Computed values

## CaMnSn in P4/nmm, No. 129, (100) face, 11.1 Å film
DFT-r2SCAN results
remark: not the ground state; doubtful: it includes the strain energy of another functional's geometry
surface energy σ: 0.96 J/m^2

## rutile-type palladium difluoride, (001) face, 8.7 Å film
DFT-PBE results
surface energy σ: 0.58 J/m^2

## ZnHgSeTe in R3m, (11-20) surface, 6.6 Å film
DFT-PBE results
surface energy σ: 0.11 J/m^2

## orthorhombic Cu2GeSe3 in Imm2, (010) surface, 17.8 Å film
DFT-r2SCAN results
remark: doubtful: it includes the strain energy of another functional's geometry
surface energy σ: 0.31 J/m^2

## Sr₂PH in P3m1, No. 156, (112̄0) face, 4.4 Å film
PET-OMAD-S (machine-learned potential) results
surface energy σ: 0.52 J/m^2

## FeB-type TiSi in Pnma, (100) surface, 9.8 Å film
DFT-PBE results
surface energy σ: 2.32 J/m^2

## Al₄PAsSb₂ in Cm, No. 8, (010) face, 8.3 Å film
DFT-r2SCAN results
surface energy σ: 0.65 J/m^2

## AgCuS₂ in P2₁/c, No. 14, (010) face, 4.7 Å film
PBEsol+D3(BJ) results
remark: doubtful: it includes the strain energy of another functional's geometry
surface energy σ: 0.82 J/m^2

## TiCoCuAl in Pmm2, No. 25, (110) face, 8.7 Å film
DFT-PBEsol results
surface energy σ: 1.70 J/m^2

## GaAl₂P₃ in Cc, No. 9, (010) face, 11.7 Å film
PBE+D3(BJ) results
remark: doubtful: it includes the strain energy of another functional's geometry
surface energy σ: 1.07 J/m^2

## lacunar spinel V₄GaS₈ in F4̄3m, No. 216, (001) face, 9.6 Å film
PET-OMat-S (machine-learned potential) results
surface energy σ: 0.28 J/m^2

## tetragonal gamma-lithium metaaluminate, (001) face, 7.8 Å film
PW91 results
remark: doubtful: it includes the strain energy of another functional's geometry
surface energy σ: 1.81 J/m^2

## AuIn in P4/mmm, No. 123, (110) face, 13.0 Å film
PET-OMAD-S (machine-learned potential) results
surface energy σ: 0.46 J/m^2

## LiFeP in P4/nmm, No. 129, (100) face, 7.3 Å film
r2SCAN+rVV10 results
remark: doubtful: it includes the strain energy of another functional's geometry
surface energy σ: 1.94 J/m^2

## VGe2Sb in R3m, (11-20) surface, 5.5 Å film
PET-MAD-S 1.6 (machine-learned potential) results
surface energy σ: 0.68 J/m^2

## rock salt ytterbium(II) sulfide, (001) face, 11.3 Å film
DFT-PBE results
surface energy σ: 0.54 J/m^2

## antifluorite dirubidium selenide in Fm3̄m, No. 225, (111) face, 4.6 Å film
DFT-PBE results
surface energy σ: 0.14 J/m^2

## wurtzite indium monoarsenide in P6₃mc, No. 186, (101̄0) face, 3.8 Å film
RPBE results
remark: doubtful: it includes the strain energy of another functional's geometry
surface energy σ: 0.28 J/m^2
observed: InAs (F-43m): surface energy 0.43 J/m² (single crystal, (110) face, indentation)

## Ni3Sn4 in C2/m, (110) surface, 3.8 Å film
DFT-r2SCAN results
surface energy σ: 1.15 J/m^2

## CuAl2-type AgIn₂, (101) face, 13.4 Å film
DFT-PBEsol results
remark: doubtful: it includes the strain energy of another functional's geometry
surface energy σ: 0.63 J/m^2

## Ti₂NbN₃ in Immm, No. 71, (010) face, 8.6 Å film
DFT-PBEsol results
remark: doubtful: it includes the strain energy of another functional's geometry
surface energy σ: 1.60 J/m^2

## FeNi₂ in I4/mmm, No. 139, (110) face, 7.1 Å film
DFT-PBE results
surface energy σ: 2.27 J/m^2

## ZrTiSi₂ in P2₁/m, No. 11, (100) face, 5.1 Å film
DFT-PBEsol results
surface energy σ: 2.02 J/m^2

## tetragonal hafnium dioxide, (100) face, 9.0 Å film
DFT-PBE results
surface energy σ: 1.41 J/m^2

## β-Si3N4 in P63/m, (0001) surface, 7.3 Å film
PBE+D3(BJ) results
remark: doubtful: it includes the strain energy of another functional's geometry
surface energy σ: 3.07 J/m^2
observed: Si3N4 (phase not stated): mean surface energy 1.8 J/m² (clean powder surface)

## Li₂CuAlAs₂ in R3m, No. 160, (112̄0) face, 6.2 Å film
DFT-PBEsol results
surface energy σ: 0.57 J/m^2

## FeCoNi in I4mm, No. 107, (110) face, 8.7 Å film
SevenNet-0 (machine-learned potential) results
surface energy σ: 1.85 J/m^2

## umangite (Cu₃Se₂), (100) face, 9.4 Å film
DFT-PBEsol results
surface energy σ: 1.15 J/m^2

## scandium monophosphide in P6₃/mmc, No. 194, (112̄0) face, 7.4 Å film
DFT-PBE results
remark: doubtful: it includes the strain energy of another functional's geometry
surface energy σ: 1.43 J/m^2

## L10 CoPt in P4/mmm, No. 123, (110) face, 3.8 Å film
DFT-r2SCAN results
remark: doubtful: it includes the strain energy of another functional's geometry
surface energy σ: 2.17 J/m^2

## ZrCuSiAs in P4/nmm, No. 129, (100) face, 3.7 Å film
DFT (LDA) results
remark: doubtful: it includes the strain energy of another functional's geometry
surface energy σ: 1.82 J/m^2

## InGaO₃ II, (101̄0) face, 11.5 Å film
DFT-PBEsol results
surface energy σ: 1.05 J/m^2